crystal; symmetry; theory; lowest ω_opt(Γ) (< 0 if imaginary) [1/cm]
Ti7V; P-6m2, #187; GFN1-xTB (tight binding); 54.80